Calculated properties

When the Mössbauer signal from 193Ir nuclei in PdIr$_{3}$La$_{8}$Te$_{4}$ [#166] is calculated with r²SCAN+rVV10, the Ir quadrupole splitting is -1.32 mm/s, the EFG tensor eigenvalue V$_{zz}$ for Ir is -8.46 ×10²¹ V/m² and the electric field gradient asymmetry η at the iridium nucleus is 0.27.